According to DFT-LDA, h-BN in P63/mmc (+0.75% uniaxial strain along [0001]) has an electron effective mass of 0.52 electron masses.